Task: estimate the HSE06 result for a C dangling bond (backed by three C) near the SiO2/diamond(111) interface (0.7 Å into the diamond from interface 2, total charge 0, reaction: C• + H2 → C-H + H) (remark: one path at one site in one model; not checked against measurements).
Answer: energy change from the isolated neutral dangling bond and gaseous H2 to the initial state 0.20 eV, transition-state energy relative to the isolated neutral dangling bond and gas-phase H2 0.66 eV, formation energy of the final state from the neutral dangling bond and gas-phase H2 0.14 eV and reaction energy for infinitely separated reactants and products 0.02 eV

Task: estimate the HSE06 result for a Ga dangling bond back-bonded to three N atoms near the Al2SiO5/GaN(0001) interface (0.9 Å into the GaN from interface 1, the Ga face, (0001), of GaN against Al2SiO5, total charge 0, reaction: among the atoms of Ga• + H2, a step that breaks H-H and forms Ga-H) (remark: one path at one site in one model; not checked against measurements).
Answer: energy change from the isolated neutral dangling bond and gaseous H2 to the initial state 1.10 eV

Q: What does RPBE give for a C dangling bond (backed by three Si, a C adatom on the hollow site) near the interface of SiO2 on the polar faces of 4H-SiC (model 3) (0.5 Å into the amorphous SiO2 from interface 1, the Si face, (0001), of 4H-SiC against SiO2, total charge 0, reaction: C• + H2 → C-H + H) (remark: one path at one site in one model; the reactants have a lower arrangement; the same calculation in HSE06 missed its lab check)?
A: The energy change from the isolated neutral dangling bond and gaseous H2 to the initial state is 0.74 eV.

Task: estimate the r2SCAN+rVV10 result for a Si dangling bond (backed by three Si, a centre of the Pb family) near the interface of HfO2/SiO2 stack on Si(110) (0.8 Å into the Si from interface 4, the lower (110) face of Si against SiO2, total charge 0, reaction: Si• + H2 → Si-H + H) (remark: one path at one site in one model; the released atom ends up bonded, not free; the same calculation in HSE06 missed its lab check).
Answer: energy change from the isolated neutral dangling bond and gaseous H2 to the initial state 0.15 eV, transition-state energy relative to the isolated neutral dangling bond and gas-phase H2 0.69 eV and formation energy of the final state from the neutral dangling bond and gas-phase H2 0.13 eV